First-principles data

r2SCAN+rVV10 predicts that CsBiHgBr6 (space group P312) has a quadrupole coupling size (Bi) of 10.2 MHz, a highest NQR line (Bi) of 1.70 MHz, a field gradient Vzz (Br) of -20.8 ×10²¹ V/m², a field gradient's asymmetry (Br) of 0.52, a quadrupole coupling size (Br) of 155 MHz and a highest NQR line (Br) of 81.0 MHz.
r2SCAN predicts that In4 La3 Sr1 (space group P4/mmm) has a quadrupole coupling size (In) of 38.2 MHz and a highest NQR line (In) of 6.13 MHz.